Formula  Symmetry  Case  Method  Remark  Result
rhombohedral ScS  R-3m  Cl atom occupying a S lattice site, +3% biaxial strain in the (111) plane, 1/16 doping  GGA-PBE  -  density of states within about 0.4 eV of the Fermi level 0.578 states/eV per atom
orthorhombic Ni₃Co₂Gd  Cmmm  -  GGA-PBEsol  not the ground state  density of states within about 0.4 eV of the Fermi level 1.192 states/eV per atom; spin polarisation near the Fermi level -48.38 %; largest spin moment on one atom 6.694 μB; energy of mixing from GdCo5 and GdNi5 in the P6/mmm structure 5.895 meV/atom
hexagonal WNbS₂Te₂  P-6m2  Re atom occupying a W lattice site, site fraction 1/4  rev-vdW-DF2  -  density of states within about 0.4 eV of the Fermi level 0.637 states/eV per atom
Ti2Mo2C3  R3m  neutral Mo-on-Ti antisite (site 2 of 2), 28-atom cell  LAK  -  density of states within about 0.4 eV of the Fermi level 0.417 states/eV per atom
trigonal CrHf₂N₃  P-3m1  Zr atom occupying a Hf lattice site, x_Zr = 12.5%  GGA-PBE  -  density of states within about 0.4 eV of the Fermi level 0.325 states/eV per atom; spin polarisation near the Fermi level -9.37 %; net spin moment of the cell 8.01 μB; largest spin moment on one atom 1.878 μB
trigonal WNbSe₃Te  P3m1  Bi atom occupying a Te lattice site, x_Bi = 25%  GGA-PBE  -  density of states within about 0.4 eV of the Fermi level 0.390 states/eV per atom
A15 PtMo₃  -  neutral Pt vacancy defect, cell size N_atoms = 32  GGA-PBEsol  -  density of states within about 0.4 eV of the Fermi level 0.954 states/eV per atom
rhombohedral PbSiGe₂  R3m  Ga atom occupying a Pb lattice site, x_Ga = 25%  GGA-PBE  -  density of states within about 0.4 eV of the Fermi level 0.174 states/eV per atom
rhombohedral VTaC₂  R-3m  Zr atom occupying a Ta lattice site, site fraction 1/7  GGA-PBE  -  density of states within about 0.4 eV of the Fermi level 0.420 states/eV per atom
TaNbAl6  Cmmm  neutral Al vacancy (site 1 of 3), 32-atom cell  r²SCAN  -  density of states within about 0.4 eV of the Fermi level 0.283 states/eV per atom
hexagonal NbSe₂  P6₃/mmc  -  DFT-LDA  -  density of states within about 0.4 eV of the Fermi level 0.592 states/eV per atom
monoclinic TiZr₂HfN₄  P2/m  -  r2SCAN+SOC  -  density of states within about 0.4 eV of the Fermi level 0.363 states/eV per atom